DFT results

| compound | symmetry | case | theory | remark | result |
|---|---|---|---|---|---|
| tetragonal Mo$_4$YN$_5$ | P4/mmm | -3% [001] uniaxial strain | GGA-PBE | - | average DOS within approximately ±0.2 eV of the Fermi level 0.724 states/eV per atom |
| Pt3Al | Pm-3m | on the lattice of Pt3Ga | LAK | - | average DOS within approximately ±0.2 eV of the Fermi level 0.711 states/eV per atom; mean magnitude of the group velocity on the Fermi surface 3.821 10⁵ m/s |
| rhombohedral CdIr$_4$ | R-3m | +1.5% (0001) biaxial strain, out-of-plane dimension fixed | GGA-PBEsol | - | average DOS within approximately ±0.2 eV of the Fermi level 0.938 states/eV per atom; energy difference ΔE with respect to the unstrained lattice 14.47 meV atom⁻¹; average in-plane normal stress (+ tensile, − compressive) 10.09 GPa |
| rhombohedral InCuO$_3$ | R3m | - | GGA-PBE | - | average DOS within approximately ±0.2 eV of the Fermi level 0.382 states/eV per atom |
| orthorhombic CdCa$_2$Ge | Fmmm | +2% [001] uniaxial strain | GGA-PBE | - | average DOS within approximately ±0.2 eV of the Fermi level 0.347 states/eV per atom; energy difference ΔE with respect to the unstrained lattice 1.541 meV atom⁻¹; tension-positive uniaxial stress 1.101 GPa |
| trigonal GaInNAs | P3m1 | (11-20)-plane biaxial strain: -0.5% | GGA-PBEsol | - | average DOS within approximately ±0.2 eV of the Fermi level 0.106 states/eV per atom; energy difference ΔE with respect to the unstrained lattice 0.621 meV atom⁻¹; average in-plane normal stress (+ tensile, − compressive) -0.826 GPa |
| MnCoPt3Ni3 | P-4m2 | - | GGA-PBE | - | average DOS within approximately ±0.2 eV of the Fermi level 1.053 states/eV per atom; spin polarization near E$_F$ -56.31 %; maximum atom-resolved spin moment 3.653 μB |
| Ta | Im-3m | - | SCAN | - | average DOS within approximately ±0.2 eV of the Fermi level 1.280 states/eV per atom; mean magnitude of the group velocity on the Fermi surface 6.349 10⁵ m/s |
| orthorhombic SnNiCu$_2$ | Amm2 | +2.4% [010] uniaxial strain | GGA-PBE | - | average DOS within approximately ±0.2 eV of the Fermi level 0.448 states/eV per atom |
| hcp Fe | P63/mmc | - | GGA-PBEsol | doubtful | average DOS within approximately ±0.2 eV of the Fermi level 1.244 states/eV per atom; mean magnitude of the group velocity on the Fermi surface 3.642 10⁵ m/s |
| orthorhombic AlCuTi$_2$ | Cmmm | at 2 gigapascals | revTPSS | - | average DOS within approximately ±0.2 eV of the Fermi level 1.016 states/eV per atom; mean magnitude of the group velocity on the Fermi surface 3.055 10⁵ m/s |
| tetragonal AlCd$_3$ | I4/mmm | at 8 gigapascals | GGA-PBE | - | average DOS within approximately ±0.2 eV of the Fermi level 0.340 states/eV per atom; mean magnitude of the group velocity on the Fermi surface 13.57 10⁵ m/s |
| orthorhombic PbSr$_2$O$_3$ | Immm | - | GGA-PBE | - | average DOS within approximately ±0.2 eV of the Fermi level 0.152 states/eV per atom |
| ZrNbNi2 | Pm | -1.2% uniaxial strain along [010] | LDA | - | average DOS within approximately ±0.2 eV of the Fermi level 1.109 states/eV per atom; mean magnitude of the group velocity on the Fermi surface 1.937 10⁵ m/s |
| monoclinic Ni$_4$HfCaSi$_4$ | C2/m | +1% [100] uniaxial strain | GGA-PBEsol | - | average DOS within approximately ±0.2 eV of the Fermi level 0.630 states/eV per atom; energy difference ΔE with respect to the unstrained lattice 0.722 meV atom⁻¹; tension-positive uniaxial stress 1.690 GPa |
| monoclinic Ni$_3$PtFe$_4$ | C2/m | - | GGA-PBE | - | average DOS within approximately ±0.2 eV of the Fermi level 0.601 states/eV per atom; spin polarization near E$_F$ -39.00 %; maximum atom-resolved spin moment 2.662 μB |
| trigonal Pt$_3$SeS$_5$ | P3m1 | (0001)-plane biaxial strain: +3% | LDA | doubtful | average DOS within approximately ±0.2 eV of the Fermi level 0.142 states/eV per atom |
| trigonal NbReTe$_4$ | P3m1 | at 6 gigapascals | r²SCAN+rVV10 | - | average DOS within approximately ±0.2 eV of the Fermi level 0.540 states/eV per atom |
| hexagonal CdAu$_2$Pt$_2$Ge | P-6m2 | - | GGA-PBEsol | - | average DOS within approximately ±0.2 eV of the Fermi level 0.399 states/eV per atom |
| B2 AlRu | - | +2% [111] uniaxial strain | GGA-PBE | - | average DOS within approximately ±0.2 eV of the Fermi level 0.824 states/eV per atom; mean magnitude of the group velocity on the Fermi surface 5.368 10⁵ m/s; energy difference ΔE with respect to the unstrained lattice 4.833 meV atom⁻¹; tension-positive uniaxial stress 5.679 GPa |
| ZrNbN2 | P-6m2 | - | r²SCAN | - | average DOS within approximately ±0.2 eV of the Fermi level 0.377 states/eV per atom; mean magnitude of the group velocity on the Fermi surface 4.265 10⁵ m/s |
| tetragonal MoTiN | I4$_1$md | +2.4% [100] uniaxial strain | GGA-PBEsol | - | average DOS within approximately ±0.2 eV of the Fermi level 0.786 states/eV per atom; energy difference ΔE with respect to the unstrained lattice 7.404 meV atom⁻¹; tension-positive uniaxial stress 8.457 GPa |
| rhombohedral HgAc$_4$MgGe$_2$ | R-3m | - | r²SCAN | - | average DOS within approximately ±0.2 eV of the Fermi level 0.863 states/eV per atom |
| alpha-NiS | P63/mmc | +3.6% shear strain between [11-20] and [1-100] | GGA-PBE | - | average DOS within approximately ±0.2 eV of the Fermi level 0.652 states/eV per atom; mean magnitude of the group velocity on the Fermi surface 3.267 10⁵ m/s; energy difference ΔE with respect to the unstrained lattice 0.949 meV atom⁻¹; shear stress σ$_s$ 0.703 GPa |